Calculated properties

hydroxylated α-Al2O3(1-102), with 4.1 terminal OH and 4.1 bridging OH per nm², after adsorbing 0.8 HF per nm² (periodic surface cell, 1.22 nm² in area) was studied in r2SCAN+rVV10 (remark: the starting surface has a lower form), where its ⟨q_Bader⟩ before modification, surface O sites taking up 1 added H equals -1.40 e and its q_O from Bader analysis, averaged over surface O with 1 bonded added H, after modification equals -1.36 e.

tetragonal SrTiO3(001) with TiO2 termination, initially bare, after uptake of 5.0 HCl/nm² (periodic surface cell, 1.21 nm² in area) was studied in r2SCAN+rVV10 (remark: a rebuilt layer, which a real surface needn't reach), where its average Bader atomic charge before the modification, for lifted surface O bonded to 2 of the added H equals -1.25 e, its ⟨q_Bader⟩ after modification, lifted surface O bonded to 2 added H equals -1.22 e, its avg. O–Ti backbond length, pre-modification (only bonds left intact, raised surface O with 2 added H attached) equals 1.863 Å and its average post-modification O–Ti bond distance over the unbroken backbonds of lifted surface O coordinated to 2 added H equals 2.130 Å.

26.5 O per nm² adsorbed on fully H-capped Ge(110) (one H on every topmost Ge) (periodic surface cell, 1.36 nm² in area) was studied in r2SCAN+rVV10 (remark: a rebuilt layer, which a real surface needn't reach), where its ⟨q_Bader⟩ before modification, surface Ge sites taking up 3 added O equals 0.18 e, its q_Ge from Bader analysis, averaged over surface Ge with 3 bonded added O, after modification equals 1.82 e, its pre-modification average Ge–Ge back-bond distance (bonds that remain unbroken) at surface Ge sites that bind 3 added O equals 2.438 Å and its mean bond distance from surface Ge carrying 3 added O to its back-bonded Ge neighbors, intact bonds, after modification equals 2.427 Å.